First-principles data

alpha-alumina (R-3c), calcium atom occupying an aluminum lattice site complexed with a copper interstitial, charge -1, spin 1/2, about C3 symmetry, nucleus: Cu with 6 O at 2.10 to 2.24 Å and 1 Al at 2.14 Å, part of the defect, 2.14 Å from the atom with the most spin
functional: r²SCAN on HSE06 geometries
remark: not checked against measurements; this charge is never the stable one
⁶³Cu quadrupole coupling constant CQ: -15.7 MHz

hexagonal La2O3 (P-3m1), Cu on La's site, charge +2, spin 1, about C1 symmetry, nucleus: Cu with 4 O at 1.84 to 1.88 Å and 2 La at 3.21 to 3.22 Å, part of the defect, 3.66 Å from the atom with the most spin
functional: HSE06
remark: not checked against measurements; a lower, rearranged state exists
⁶³Cu quadrupole coupling constant CQ: 75.8 MHz
EFG asymmetry parameter η: 0.09